Calculated properties

Formula & System & Functional & Remark & IR intensity per cell with the field normal to the surface [km/mol] \\
\hline
SiO2(101) (α-cristobalite, 4.9 single silanols/nm²) & band of the rock of CH2 bonded to two C (the 4th highest in wavenumber of 5 such; one mode per cell) at the reacting site after the step O-H* + Ir(EtCp)(cod) → O-Ir(cod)* + EtCpH (cod = 1,5-cyclooctadiene), 1.6 nm² cell & rev-vdW-DF2 & not checked against measurements; the product may have lower forms & 0.1 \\